As measured, SnO (P4/nmm) has a formation enthalpy of -68.4 kcal/mol (single crystal, 298 K). With SevenNet-l3i5 (machine-learned potential), we obtain for tetragonal SnO (remark: doubtful: it includes the strain energy of another functional's geometry) an energy of formation of -1.28 eV/atom.